First-principles data

compound, case, theory, remark, energy with respect to the monoclinic-phase film [meV per formula unit]
"antipolar orthorhombic (Pbca) ZrO2 doped with 6.25 cat.% Sr, charge-compensated by oxygen vacancies on 3.12% of the O sites", "epitaxially strained to the (111) plane of the polar phase at +2% biaxial strain, in its own lowest-energy orientation, single Zr30Sr2O62 SQS", r2SCAN+rVV10, not checked against measurements, -26.2
"antipolar orthorhombic (Pbca) ZrO2 doped with 12.5 cat.% Sc, charge-compensated by oxygen vacancies on 3.12% of the O sites", "epitaxially strained to the (111) plane of the polar phase at +2% biaxial strain, in its own lowest-energy orientation, single Zr28Sc4O62 SQS", HSE06 on r2SCAN+rVV10 geometries, not checked against measurements, -4.1